According to PET-OMat-S (machine-learned potential), CoAlSn (Pnma, no. 62) (remark: without LO-TO splitting) has a top optical phonon of 328 cm-1. At the hybrid DFT (HSE06) level, Ba4Hf3Se10 (I4/mmm) shows a calculated smallest direct gap of 1.349 eV and a hole mass (harmonic mean over directions) of 0.624 m_e. At the DFT (r2SCAN) level, CaZrO3 (Cmcm, no. 63) shows a density of 4.530 g/cm³, a mean distance to the nearest neighbour of 2.156 Å, a lattice constant a of 8.029 Å, a lattice constant b of 8.089 Å, a lattice constant c of 8.096 Å and a mean distance from the Ca site to its first shell of neighbours of 2.639 Å. As measured, CaZrO3 (perovskite type, Pnma) has a density of 4.621 g/cm³ (X-ray cell volume). At the evGW@r2SCAN level, Sc2Si4O11 (P-1) shows a calculated band gap of 8.29 eV. At the DFT (r2SCAN) level, Cs4SrCaMg2Bi4 (C2, no. 5) shows a volume of 43.3 Å³/atom. According to r2SCAN+D3(BJ), Cl (C2/m, no. 12) (remark: doubtful) has a mean electron mass of 0.81 m_e. At the PET-OMat-S (machine-learned potential) level, HfNbCoSi2 (C2/m, no. 12) (+3% biaxial strain parallel to (010)) shows an energy relative to the unstrained cell of 18.37 meV/atom and a mean in-plane stress, positive in tension of 6.642 GPa. At the hybrid DFT (HSE06) level, HgZn5S5Se (P3m1) (-0.8% uniaxial strain along [0001]) shows a volume of 21.4 Å³/atom. At the DFT (r2SCAN) level, SrYAgSe3 (Cmcm, no. 63) (+1.5% biaxial strain parallel to (100)) shows a longest distance from Y to its first shell of neighbours of 2.991 Å and a strain normal to the (100) plane of -0.797 %. At the DFT (r2SCAN) level, NaLaTi2O6 (P4/mmm, no. 123) (+2% biaxial strain parallel to (100)) shows an energy relative to the unstrained cell of 10.65 meV/atom and a mean in-plane stress, positive in tension of 7.294 GPa. According to DFT (r2SCAN), Ba5SrTi4O14 (Amm2, no. 38) (+1% [001] uniaxial strain) has a longest distance from Sr to its first shell of neighbours of 2.855 Å and a mean transverse strain of -0.220 %. According to DFT-PBEsol, Ir4Sb4TeS3 (R3, no. 146) (fixed Ir4Bi4TeS3 cell) has a mean electron mass of 0.53 m_e. According to DFT-PBEsol, Sc2Rh4SnGe (P4/nmm, no. 129) (remark: doubtful) has a density of states within about 0.4 eV of the Fermi level of 0.317 states/eV per atom. At the DFT (r2SCAN) level, Au2InSb (P-1) shows a volume of 22.1 Å³/atom. According to hybrid DFT (HSE06), TiRhCoGa (F-43m, no. 216) (remark: not the ground state) has an elastic constant C44 of 120.2 GPa, a largest spin moment on one atom of 1.631 μB, a Poisson's ratio (Hill average) of 0.284, a longitudinal speed of sound in a polycrystal of 5.920 km/s, a transverse speed of sound in a polycrystal of 3.251 km/s and an elastic Debye temperature of 453.0 K. At the r2SCAN+SOC level, Ta5WRu4 (P4/mmm) shows a volume of 15.9 Å³/atom.